wurtzite GaN (space group #186), Mg<sub>i</sub> diffusion, path: the lowest for long-range travel, charge +2 / r2SCAN (remark: a rival form or path lies close; not checked against measurements) / migration barrier at a hydrostatic volumetric strain of -1.5% 2.143 eV / migration barrier at a hydrostatic volumetric strain of +1.5% 1.950 eV / diffusion barrier at -2% equibiaxial strain in the (001) plane 2.409 eV / diffusion barrier at +2% equibiaxial strain in the (001) plane 1.711 eV / activation energy for migration with uniaxial stress along [100] giving -1% strain 2.104 eV / activation energy for migration with uniaxial stress along [100] giving +1% strain 1.987 eV
amorphous phase of In-Ga-Zn-O with 1:1:4 cation stoichiometry, H atom (of a hydroxyl; nearest O at 1.003 and 1.73 Å; its O has Zn at 2.03 Å (which has 4 O), Zn at 2.05 Å (4 O), Zn at 2.10 Å (4 O)) at interstitial H (charge -1; as a hydroxyl; nearest metals Zn at 2.5 Å, Zn at 2.5 Å, Zn at 2.5 Å, Zn at 2.6 Å and Zn at 3.1 Å) / r2SCAN (remark: such values missed their lab check, which had only other elements; a learned potential made the glass; metals trap two of the electrons, and in HSE06 such forms are almost never as stable as charge +1) / ²H quadrupole coupling constant C_Q 0.187 MHz / quadrupole asymmetry parameter η 0.03
carbon-doped oxide (SiCOH) with two CH3 for every three Si (amorphous Si<sub>27</sub>C<sub>18</sub>O<sub>45</sub>H<sub>54</sub> model), one He atom, at the transition state in the bottleneck of one simulation cell, centered 2.15 Å from the nearest atom of the unperturbed glass, shortest contact He···H 2.47 Å / r²SCAN+rVV10 (remark: the glass is a bond-switching model; the gas only turns or shifts at the saddle; a lower path may be missing) / Bader effective charge of helium -0.01 e / max. glass-atom displacement 1.33 Å / glass deformation energy E<sub>def</sub> 0.07 eV
isolated neutral K–Mo diatomic system, lowest state found, impact parameter b = 0, vs. E<sub>cm</sub> / scalar-relativistic MP2 (remark: not checked against measurements) / minimum interatomic separation R<sub>min</sub> in a collision at 10 eV 1.647 Å / minimum interatomic separation R<sub>min</sub> in a collision at 30 eV 1.355 Å / minimum interatomic separation R<sub>min</sub> in a collision at 100 eV 1.052 Å / minimum interatomic separation R<sub>min</sub> in a collision at 300 eV 0.810 Å / minimum interatomic separation R<sub>min</sub> in a collision at 1000 eV 0.565 Å / minimum interatomic separation R<sub>min</sub> in a collision at 3000 eV 0.3862 Å
pseudomorphic Pt on Ti(0001) / PBEsol (remark: the same calculation in r2SCAN+rVV10 missed its lab check on wetting; the slab's magnetism may be an artefact) / energy per atom to add ML 1, referenced to strain-free bulk metal (negative if wetting) -1.42 eV / differential formation energy per atom of monolayer 2 (reference: unstrained bulk metal) 0.41 eV / differential formation energy per atom of monolayer 3 (reference: unstrained bulk metal) 0.27 eV / difference in surface energy between the 1 ML-covered and clean substrate, film atoms referenced to the bulk metal -3.12 J/m2 / energy change per atom on swapping the first monolayer with the substrate's outermost layer 0.34 eV
wurtzite GaN co-doped with Ca (16.7% of cation sites) and Hf (16.7% of cation sites), (0001) film, 0% biaxial strain, one Ga<sub>32</sub>Ca<sub>8</sub>Hf<sub>8</sub>N<sub>48</sub> SQS / r²SCAN+rVV10 / average Bader charge of Ga 1.63 e / average Bader charge of Ca 1.45 e / average Bader charge of Hf 2.31 e / average Bader charge of N -1.71 e
amorphous phase of In-Ga-Zn-O with 2:1:3 cation stoichiometry, In atom (bonded to 5 O and 1 H; to 6 O without the defect; 2.11 Å from the defect) at an O vacancy holding one H (charge -1; as H on metal; the missing O was bonded to 2 In and 1 Zn; nearest metals Zn at 1.8 Å, In at 2.1 Å, In at 2.3 Å, In at 3.3 Å and In at 3.4 Å) / HSE06 on r²SCAN geometries (remark: such values missed their lab check, which had only other elements; a learned potential made the glass; metals trap two of the electrons, and in HSE06 such forms are almost never as stable as charge +1; includes a lasting rearrangement of the glass) / ¹¹⁵In NQCC (C_Q) 295 MHz
bare Ru(0001), reaction Hf(NEtMe)4 → Hf(NEtMe)3* + NEtMe* (Hf(NEtMe)4 = tetrakis(ethylmethylamido)hafnium) at a full inhibitor layer of butanal (bound by butanal → C4H7O* + ½ H2; 3.8 per nm²), 1.57 nm² cell / r²SCAN+rVV10 (remark: not checked against measurements; from a constrained structure, not a true saddle; the inhibitors move aside, over an unknown barrier) / transition-state energy relative to the separated reactants 1.65 eV / E<sub>a</sub> from the adsorbed state 2.50 eV / change in transition-state energy due to the inhibitor (inhibited − uninhibited, most favorable site on each) 4.74 eV
bare Ge(100), with buckled dimers (p(2×2)), surface Ge atom (bonded to 3 Ge, and to C of the adsorbate; 0.5 Å below the adsorbate-free surface's top heavy atom) beside intact adsorbed acetylacetone (enol), coverage 0.78 per nm² / r²SCAN ΔSCF on r²SCAN+rVV10 geometries (remark: a 3p hole stands in for the 3d one) / Ge 3d5/2 binding energy (referenced to the vacuum level of the adsorbate-free surface, calibrated to one measured line) 33.73 eV / Ge 3d5/2 relative binding energy (substrate line set to zero) -0.07 eV / Ge 3d5/2 initial-state shift vs. the substrate line -0.17 eV / relaxation contribution to the Ge 3d5/2 chemical shift with respect to the substrate peak 0.10 eV
Al<sub>6</sub>Re (space group #63), point defect V<sub>Re</sub> / RPBE + dilute-defect thermodynamics with r²SCAN vibrations (remark: the same calculation in r2SCAN missed its lab check on diffusion in compounds) / log10 of the equilibrium defect site fraction (per lattice site) at 400 °C, on-stoichiometry -9.5 / log₁₀ of the thermal-equilibrium defect concentration per lattice site at 400 °C for an 0.2 at.% Al excess -3.5 / log₁₀ of the thermal-equilibrium defect concentration per lattice site at 400 °C for an 0.2 at.% Re excess -17.6
reaction Rh(cod)* → Rh(cyclo[CH2CH2CHCHCH2CHCHCH])* + H* on Rh(211), cod: 1,5-cyclooctadiene / harmonic transition-state theory on rev-vdW-DF2 (remark: this method missed its lab check on barriers) / log10 of the forward rate coefficient in s⁻¹ at 200 °C 8.2 / log10 of the forward rate coefficient in s⁻¹ at 300 °C 8.9 / log10 of the forward rate coefficient in s⁻¹ at 400 °C 9.4 / log10 of the reverse rate constant in s⁻¹ at 300 °C, per site at unit coverages 6.1
amorphous phase of In-Ga-Zn-O with 10:1:1 cation stoichiometry, In atom (bonded to 6 O; 3.89 Å from the defect) at an O vacancy (charge +2; the missing O was bonded to 2 In and 1 Zn; nearest metals In at 2.1 Å, Zn at 2.2 Å, In at 2.6 Å, In at 3.3 Å and In at 3.4 Å) / r2SCAN (remark: not checked against measurements; a learned potential made the glass; without the cell's charged background, about 0.2 eV higher per unit of positive charge; with the core hole its sign may differ) / initial-state indium 1s core-electron binding energy minus its mean value in the film without defects 0.28 eV / initial-state chemical shift of the In 1s XPS binding energy from the same atom's defect-free value 0.10 eV
CH<sub>3</sub>F adsorption complex on clean Cu(111), non-dissociative adsorption, θ = 1.14 nm⁻² / r²SCAN+rVV10 (remark: this method missed its lab check) / adsorption energy, negative when adsorption is favourable -0.28 eV
N vacancy near the pseudomorphic Al<sub>0.25</sub>Ga<sub>0.75</sub>N/GaN(0001) interface, 0.9 Å into GaN from interface 2, N-polarity (000-1) face of GaN touching Al<sub>0.25</sub>Ga<sub>0.75</sub>N, 1 bonds to Al and 3 to Ga / TASK (remark: one site in one model; the same calculation in HSE06 missed its lab check) / trap energy E<sub>T</sub> − E<sub>V</sub> for the +3/+1 transition, with respect to the GaN valence band 0.05 eV / trap energy E<sub>T</sub> − E<sub>V</sub> for the +1/0 transition, with respect to the GaN valence band 2.78 eV / trap energy E<sub>T</sub> − E<sub>V</sub> for the 0/-1 transition, with respect to the GaN valence band 2.94 eV
amorphous Al<sub>2</sub>O<sub>3</sub> with 7.2×10¹⁴ OH/cm², reaction O-[C4H12NSi]* + WF6 → O-WF5* + [C4H12NSi]F at a full inhibitor layer of bis(dimethylamino)dimethylsilane (bound by SiMe2(NMe2)2 + H* → SiC4H12N* + C2H7N; 1.8 per nm²), 10 Pa gas pressure, 1.11 nm² cell / transition-state theory on optB88-vdW//r²SCAN+rVV10 (remark: not checked against measurements; an unconfirmed saddle; one patch of a glass that a learned potential made; the slab has a lower form; with estimated vibrations) / log10 of the site-normalized net reaction rate in s⁻¹ at 250 °C, with competing channels neglected -9.4 / log10 of the site-normalized net reaction rate in s⁻¹ at 400 °C, with competing channels neglected -7.3 / log10 of the site-normalized net reaction rate in s⁻¹ at 550 °C, with competing channels neglected -5.9
the reaction MoO(C2H5)Cl3* → MoOCl3* + C2H5* on Mo(110) / harmonic transition-state theory on RPBE//rev-vdW-DF2 (remark: only an estimate, as no saddle converged) / log10 of the forward rate coefficient in s⁻¹ at 200 °C 5.8 / log10 of the forward rate coefficient in s⁻¹ at 300 °C 7.0 / log10 of the forward rate coefficient in s⁻¹ at 400 °C 7.8 / log10 of the reverse rate constant in s⁻¹ at 300 °C, per site at unit coverages -0.3
CF<sub>3</sub>O + O⁻ channel of DEA to gaseous CF<sub>3</sub>OO, parent molecule: trifluoromethylperoxyl radical / B2GP-PLYP-D3(BJ)//ωB97X-D3(BJ) (remark: not checked against measurements) / thermodynamic threshold energy at 0 K 1.05 eV
hydrogenated a-SiCN containing 39 atom % H (Si<sub>36</sub>N<sub>22</sub>C<sub>28</sub>H<sub>54</sub> supercell), reaction Si-N + HBr → Si-Br + H-N of one molecule with one Si-N bond, for one typical Si–N bond of length 1.77 Å, Si bound to 3 N and 1 C, departing N bound to 3 Si, Si–N–Si angles of 118° and 122° to this bond / r²SCAN+rVV10 (remark: not checked against measurements; the glass is a bond-switching model; the molecule is no longer intact at the start) / energy of the pre-reaction complex relative to the gas-phase molecule and the bare glass -0.72 eV
Ta_5 on α-cristobalite SiO<sub>2</sub>(101) with 4.9 F/nm², lowest-lying isomer found, unreacted with the support / rev-vdW-DF2 (remark: the same calculation in r2SCAN+rVV10 missed its lab check; rests on an intact structure that is metastable against reacting with the surface) / island binding energy per atom with respect to well-separated adatoms (> 0 if bound) 4.92 eV / dissociation energy for loss of one atom as an isolated adatom 6.33 eV / energy per atom above the bulk-metal reference 3.15 eV / E<sub>b</sub>/n relative to isolated gas-phase atoms (positive = bound) 5.10 eV / binding energy relative to separate adsorbed clusters of 3 and 2 atoms (positive if bound) 6.96 eV
Ti(OiPr)4 adsorbed on bare TiN(100), non-dissociative adsorption, θ = 0.56 nm⁻² / rev-vdW-DF2 (remark: the same calculation in r2SCAN+rVV10 missed its lab check) / adsorption energy, negative when adsorption is favourable -3.71 eV
Sc-doped wurtzite AlN (41.7% of cations replaced), dopants in full columns along [0001], stress-free conditions, Al<sub>28</sub>Sc<sub>20</sub>N<sub>48</sub> computational cell, concerted polarization reversal of the whole cell via the layered hexagonal geometry / HSE06 on r²SCAN+rVV10 geometries (remark: not checked against measurements) / energy barrier for polarization reversal 70.0 meV per formula unit
a free-standing (001) film of 8 cation layers cut from tetragonal (P42/nmc) HfO2, indexed on a 3.6 × 3.6 × 5.2 Å cell, bare / r²SCAN+rVV10 (remark: not checked against measurements) / ECN of cation layer 1 from each surface, averaged over the two sides 4.6 / ECN of cation layer 2 from each surface, averaged over the two sides 5.9 / ECN of cation layer 3 from each surface, averaged over the two sides 6.4 / ECN of cation layer 4 from each surface, averaged over the two sides 6.5
Ir (space group #225), freestanding 0.67 nm thick membrane with (111) surface orientation, made, thickness: 3 atomic layers, top-side adsorbate: ordered O at 7.8 atoms/nm², temperature: 300 K, transport direction: [10-1] / RPBE on rescaled r²SCAN geometries (remark: not checked against measurements; functionals differ widely on its moments) / Sharvin conductance per unit width 13.5 G₀/nm / area-normalized ballistic conductance 1.55 ×10¹⁵ S/m² / (G<sub>bal</sub>/A)/(G<sub>bal</sub>/A)_bulk 0.780 / conductivity relative to bulk at the same constant relaxation time 0.467 / ballistic conductance ratio G/G<sub>clean</sub> (same crystallographic direction) 0.749
Y substituting for Hf paired with an O vacancy at the 180° domain wall on (100) in polar orthorhombic (Pca2₁) Hf<sub>0.5</sub>Zr<sub>0.5</sub>O<sub>2</sub>, tetragonal distortion pattern retained, polar layers in registry, alternating cation planes along [001], q = +1, defect pair at fractional coordinates (0, 0, 0) and (0.25, -0.25, -0.25) of the nonpolar parent, 3-coordinate O site, 51 Å² of wall per pair, wall migration without oxygen leaving its cation tetrahedron / r²SCAN+rVV10 (remark: not checked against measurements; depends on the cell's width) / domain-wall propagation barrier in the absence of the defect, at equal wall area 0.281 eV